First-principles data

clean Pt(111) vs. amorphous HfO<sub>2</sub> with 6.7 OH/nm², initial uptake of tetrakis(dimethylamido)hafnium after the inhibitor bis(dimethylamino)dimethylsilane (100 Pa; a layer with a one-molecule gap in each cell wherever it stays), precursor pressure of 10 Pa | transition-state theory on optB88-vdW//r2SCAN+rVV10 (no better than guessing on published processes) (remark: r2SCAN+rVV10 missed its lab check on sticking probabilities; first steps on ideal surfaces, not a film's selectivity; one patch of a glass that a learned potential made; this approach missed its lab check on selectivity; uptake on HfO2 may be too high; uptake on Pt(111) may be too high) | log10 uptake rate on Pt(111) minus log10 uptake rate on HfO<sub>2</sub> at 150 °C 0.0 | log10 uptake rate on Pt(111) minus log10 uptake rate on HfO<sub>2</sub> at 250 °C 0.0 | log10 uptake rate on Pt(111) minus log10 uptake rate on HfO<sub>2</sub> at 350 °C 0.0